First-principles data

According to PBEsol, trigonal MnNi3Ga2 (10-10) (space group P-3m1) (10.5 Å thin film) has a mean nearest-neighbour distance of 2.411 Å, a vertical distance between the film's topmost and bottommost nuclei of 9.296 Å and a shortest nearest-neighbor distance of 2.308 Å.
According to r²SCAN, tetragonal VSnO4 (110) (space group I4_1md) (4.6 Å thin film) has a mean nearest-neighbour distance of 1.825 Å, a vertical distance between the film's topmost and bottommost nuclei of 4.266 Å and a shortest nearest-neighbor distance of 1.729 Å.
According to r²SCAN, cubic MgRuNiAl (110) (space group F-43m) (12.6 Å thin film) has a mean nearest-neighbour distance of 2.528 Å, a vertical distance between the film's topmost and bottommost nuclei of 11.15 Å and a shortest nearest-neighbor distance of 2.464 Å.
According to r²SCAN, tetragonal SrAu5Zn (100) (space group I-4m2) (3.6 Å thin film) has a mean nearest-neighbour distance of 2.789 Å, a vertical distance between the film's topmost and bottommost nuclei of 2.748 Å and a shortest nearest-neighbor distance of 2.615 Å.